DFT results

crystal & symmetry & theory & polycrystalline transverse sound velocity [km/s] & Debye characteristic temperature from elastic data [K] \\
\hline
EuAg3Au2 & Cmmm & MACE-MPA-0 (machine-learned potential) & 1.559 & 186.3 \\